First-principles data

PbSi5C6 (P31m) by PET-MAD-S 1.6 (machine-learned potential) (remark: without LO-TO splitting) → highest-frequency Γ mode without LO–TO splitting 900 cm-1